First-principles data

Compound; Symmetry; System; Functional; Calculated gap between filled and empty levels [eV]
Ga4In2As5Sb; No. 6; tin substituting for gallium (site 1 of 4), 1 in 8; r2SCAN+rVV10; 0.000